Computed values

PET-OMAD-S (machine-learned potential) predicts that orthorhombic PbSi₃Ge₄ (Pmm2, No. 25) has a lowest zone-centre optic mode frequency (negative when imaginary) of 45.02 1/cm.
MACE-MPA-0 (machine-learned potential) gives tetragonal Cs₂AgSbI₆ (caesium silver antimony iodide) (P4/mmm, No. 123) a lowest zone-centre optic mode frequency (negative when imaginary) of 10.51 1/cm.